Simulation summary

With r2SCAN+rVV10, we obtain for In<sub>16</sub>Nb<sub>15</sub>ReO<sub>48</sub> [R3, No. 146] an E<sub>form</sub> of -2.25 eV per atom.

Calculations on GeSeS [P2<sub>1</sub>/c, No. 14] with HSE06 yield a theoretical E<sub>g</sub> (direct) of 3.06 eV and a theoretical electronic band gap E<sub>g</sub> with SOC included of 2.82 eV.